Simulation summary

compound; symmetry; system; method; remark; surface energy [J/m2]
tetragonal Cs2VF4 (001) surface; I4/mmm; 7.3 Å film; GGA-PBEsol; not the ground state; 0.08
monoclinic Ag4CuAl3 (110) surface; P2/m; 4.9 Å film; GGA-PBEsol; doubtful: the cells may differ in a second way, such as a distortion that only some of them made, so their differences needn't come from the stated change; 0.88
tetragonal V3Al (110) surface; P4/mmm; 10.8 Å film; GGA-PBEsol; -; 2.52
tetragonal WRu2Si (110) surface; P4/mmm; 4.0 Å film; HSE; doubtful: it includes the strain energy of another functional's geometry; 2.94
monoclinic IrBiP (001) surface; P2_1/c; 5.9 Å film; mBEEF; doubtful: it includes the strain energy of another functional's geometry; 1.10
orthorhombic Ti3AuAl2 (010) surface; Cmmm; 11.7 Å film; r2SCAN+SOC; -; 1.93
Sn2Ge3Te5; Cm; (010) surface, 6.4 Å film; HISS; doubtful: it includes the strain energy of another functional's geometry; 0.33
NaCl-type PuSb (001) surface; -; 6.2 Å film; MACE-MPA-0 (machine-learned potential); -; 0.57
rhombohedral SrNiCu2 (11-20) surface; R-3m; 8.2 Å film; MACE-MPA-0 (machine-learned potential); -; 0.95
monoclinic MgCu2SiSSe3 (010) surface; Cm; 4.0 Å film; GGA-PBEsol; -; 0.49
HfNbPd; P4/nmm; (100) surface, 6.8 Å film; r²SCAN; -; 2.31
rhombohedral Cs3Rb2CuSb2 (10-10) surface; R-3m; 9.0 Å film; HISS; doubtful: it includes the strain energy of another functional's geometry; 0.29